First-principles data

| Formula | Symmetry | Theory | Contrast of the reticle's dense line/space pattern [%] | Mask-induced best-focus difference between two pitches [nm] |
|---|---|---|---|---|
| bcc elemental antimony | - | Meep, on r²SCAN+rVV10 | 93.0 | 17.6 |
| rhombohedral CuCo8Zr3 | R3m | Meep, on r²SCAN | 92.5 | 12.1 |
| monoclinic In4Mg7La3 | C2/m | Meep, on r²SCAN+rVV10 | 93.6 | 18.5 |
| CaNbN2 | R-3m | Meep, on r²SCAN | 99.6 | 11.2 |
| hexagonal Zn4ScLa | P6/mmm | Meep, on r²SCAN | 92.0 | 14.6 |
| rammelsbergite (NiAs2) | Pnnm | Meep, on r²SCAN | 93.6 | 10.1 |
| hexagonal InIrGd | P-62m | Meep, on r²SCAN | 94.7 | 8.7 |
| orthorhombic AlPd2La2 | Immm | Meep, on r²SCAN | 93.2 | 12.4 |